First-principles data

formula	space group	theory	remark	alloy formation enthalpy from the I41/a parent compounds MgAu2Se4 and MgAu2S4 [meV atom⁻¹]
Mg2Au4Se5S3	P1	optPBE-vdW	doubtful: it includes the strain energy of another functional's geometry	2.204